Simulation summary

Q: What does DD-PBE0 on HSE06 geometries give for a titanium–aluminum defect pair (Ti_Hf–Al_Hf) in monoclinic HfO2 (charge 0, spin 1/2, about C1 symmetry, nucleus: Al with 6 O at 1.85 to 2.10 Å, part of the defect, 2.1 Å from the atom with the most spin) (remark: a lower, rearranged state exists; the isotropic part lacks core polarization)?
A: The isotropic component of the aluminum-27 hyperfine interaction is -14.9 MHz and the ²⁷Al anisotropic hyperfine constant b (A∥ = a + 2b) is 0.85 MHz.